Simulation summary

Within r2SCAN meta-GGA, Ti2CN in R-3m (+4.5% shear strain between [0001] and [11-20]) is found to have a density of states within about 0.2 eV of the Fermi level of 0.318 states/eV per atom, a mean Fermi velocity of 6.164 10⁵ m/s, an energy relative to the unstrained cell of 13.28 meV/atom and a shear stress of 9.497 GPa.

Ag2La2Si3O10 in I4/mmm, No. 139 was studied in DFT (PBE), where its electron effective mass equals 0.57 electron masses.

GaB3N2P2 in Imm2, No. 44 (+1.6% (010) biaxial strain) was studied in GFN1-xTB (tight binding) (remark: without LO-TO splitting), where its highest zone-center phonon equals 1185 cm⁻¹.

TaSnS2 in P63/mmc was studied in PET-OMat-S (machine-learned potential), where its formation energy equals -0.87 eV per atom.

Within DFT (PBE), LiBGeO4 in I-4, No. 82 ([110]–[001] shear strain: +3%) is found to have a calculated band gap of 4.49 eV.

MgZn2Te3 in Imm2, No. 44 was studied in HSE06@PBE, where its calculated band gap equals 2.61 eV.

MnRh2Lu in Fm-3m (on the lattice of MnRh2Ti) was studied in PET-OMat-S (machine-learned potential), where its shear modulus (Hill average) equals 84.18 GPa, its Young's modulus (Hill average) equals 228.5 GPa, its elastic constant C11 equals 346.4 GPa, its elastic constant C12 equals 226.3 GPa, its elastic constant C44 equals 105.6 GPa and its Poisson's ratio (Hill average) equals 0.357.

NaLiTa2O6 in R3 was studied in DFT (PBEsol), where its hole mass (harmonic mean over directions) equals 2.323 m_e.

cubic potassium germanium iodide was studied in PET-MAD-S 1.6 (machine-learned potential), where its longitudinal speed of sound in a polycrystal equals 2.887 km/s, its transverse speed of sound in a polycrystal equals 1.659 km/s and its elastic Debye temperature equals 159.1 K.

InB7N8 in Amm2, No. 38 was studied in rSCAN, where its calculated band gap equals 0.72 eV.

wurtzite gallium phosphide (-1.5% (0001) biaxial strain) was studied in r2SCAN meta-GGA, where its hole mass (harmonic mean over directions) equals 0.291 m_e, its energy relative to the unstrained cell equals 6.252 meV/atom and its mean in-plane stress, positive in tension equals -3.380 GPa. In experiments on unstrained GaP (F-43m), the hole mass is 0.6 m_e (weighted average).

Within MS2, GeSi2 in C2/m, No. 12 (+3% (001) biaxial strain, out-of-plane dimension fixed) is found to have a calculated smallest direct gap of 1.496 eV.

Cr2SbTe in P-6m2, No. 187 (+1.2% (0001) biaxial strain) was studied in HSE06 hybrid DFT, where its calculated band gap equals 0.00 eV.

Within DFT (PBEsol), HgCdSnSe2S2 in C2, No. 5 is found to have a hole mass (harmonic mean over directions) of 0.261 m_e.

Fe2CoNi in P2/m, No. 10 was studied in DFT (PBE), where its density of states within about 0.2 eV of the Fermi level equals 0.976 states/eV per atom, its mean Fermi velocity equals 2.687 10⁵ m/s, its spin polarisation near the Fermi level equals -36.60 % and its largest spin moment on one atom equals 2.437 μB.

Within DFT (PBEsol), HfZr2TiS8 in P-4m2, No. 115 (remark: doubtful: it includes the strain energy of another functional's geometry) is found to have a formation energy of -1.29 eV per atom.

Within rigid-ion Morse (force field), SnO2 (tin dioxide) in R32, No. 155 (remark: without LO-TO splitting) is found to have a highest zone-center phonon of 877 cm⁻¹. As measured, SnO2 (rutile, P42/mnm) has a highest zone-centre phonon of 776 cm⁻¹ (single crystal, B2g, Raman).

Within r2SCAN meta-GGA, rutile tantalum dioxide (+0.5% (001) biaxial strain) is found to have a strain normal to the (001) plane of -0.399 %.

Ti2HfCN2 in P3m1, No. 156 was studied in DFT (PBE), where its volume equals 10.6 Å³ per atom.

MnFePd6 in P4/mmm, No. 123 (+1.5% (001) biaxial strain, out-of-plane dimension fixed) was studied in DFT (PBEsol) (remark: doubtful), where its energy relative to the unstrained cell equals 7.805 meV/atom.

Within HSE06 hybrid DFT, a 2D form of Hf2S2SeTe (remark: doubtful: the step to a band edge, which was taken from another method's bands, may not hold here) is found to have an ionization energy of 5.32 eV.

Within RPBE, Pb2RuTiO6 in I4/m, No. 87 is found to have a density of states within about 0.2 eV of the Fermi level of 0.290 states/eV per atom, a spin polarisation near the Fermi level of -64.30 % and a largest spin moment on one atom of 1.298 μB.

B2S2Te in I4_1md, No. 109 was studied in PET-MAD-S 1.6 (machine-learned potential) (remark: without LO-TO splitting), where its highest zone-center phonon equals 751 cm⁻¹.

Within DFT (PBE), NaZnAs in P4/nmm (remark: without LO-TO splitting) is found to have a highest zone-center phonon of 217 cm⁻¹.

Within DFT (PBE), rock-salt cadmium selenide (uniaxial [111] strain of +1.2%) (remark: doubtful) is found to have a density of states within about 0.2 eV of the Fermi level of 0.182 states/eV per atom.

Mn3Pt8Ni12Si6 in Fm-3m, No. 225 was studied in DFT (PBE), where its formation energy equals -0.36 eV per atom.

ScIn2GaO6 in R3, No. 146 (+1.5% (0001) biaxial strain) was studied in DFT (PBEsol), where its calculated band gap equals 2.07 eV.

Within DFT (PBEsol), Bi2YLuO6 in P3m1, No. 156 is found to have an electron effective mass of 0.45 electron masses.

GeSi5 in P3m1, No. 156 (+2.25% (0001) biaxial strain, out-of-plane dimension fixed) was studied in DFT (PBEsol), where its energy relative to the unstrained cell equals 13.89 meV/atom and its mean in-plane stress, positive in tension equals 4.647 GPa.

HfTi4N5 in I4/m (-1.5% biaxial strain in the (100) plane) was studied in r2SCAN meta-GGA, where its volume equals 9.8 Å³ per atom.

Within PBE+D3(BJ), WMoSe4 in P-6m2, No. 187 (+1.6% (0001) biaxial strain, out-of-plane dimension fixed) (remark: doubtful) is found to have a mean electronic relative permittivity of 13.72 and a long-wavelength refractive index (mean over directions) of 3.705.

Within DFT (PBEsol), a 2D form of ZrSSe is found to have an electron affinity of 5.27 eV.